Cs3Cu2Cl5 in Pnma | r2SCAN+rVV10 shifted to the HSE06 gap | n(0): 1.70 | ion-clamped dielectric constant: 2.90 | refractive index at a wavelength of 589 nm: 1.73 | static electronic birefringence: 0.025 | birefringence (λ = 589 nm): 0.027 | Abbe's number: 40
ScMgRbCl6 in P-31c | r2SCAN+rVV10 shifted to the HSE06 gap | n(0): 1.65 | ion-clamped dielectric constant: 2.73 | refractive index at a wavelength of 589 nm: 1.68 | static electronic birefringence: 0.010 | birefringence (λ = 589 nm): 0.011 | Abbe's number: 38
C10H18O4Pb in P-1 | r2SCAN shifted to the HSE06 gap with spin–orbit coupling | n(0): 1.66 | ion-clamped dielectric constant: 2.77 | refractive index at a wavelength of 589 nm: 1.69 | static electronic birefringence: 0.040 | birefringence (λ = 589 nm): 0.043 | Abbe's number: 42
ordered K2.75Li0.25MnO4 in I-42m | r2SCAN+U shifted to the HSE06 gap | n(0): 1.76 | ion-clamped dielectric constant: 3.09 | refractive index at a wavelength of 589 nm: 1.80 | static electronic birefringence: 0.001 | birefringence (λ = 589 nm): 0.002 | Abbe's number: 22